Calculated properties

Mo6RuAlC4 (P-6m2), on the lattice of Ti6RuAlC4
functional: DFT-HSE06
density of electronic states g(E) within roughly 0.4 eV on either side of the Fermi level: 0.526 states/eV per atom

ordered Mg0.25Zn0.75Se (#6)
functional: r2SCAN+D3(BJ)-ATM
mean atomic volume: 23 Å³ per atom

GeSiC (Imm2)
functional: DFT-HSE06
remark: doubtful
computed band gap: 0.3 eV

lithium copper scandium selenide (LiCuSc2Se4) (#121)
functional: DFT-HSE06
E_f: -1.4 eV per atom